First-principles data

Formula  Symmetry  Method  Volume [Å³/atom]
Ti₂WGa intermetallic  Fm3̄m  r²SCAN  15.6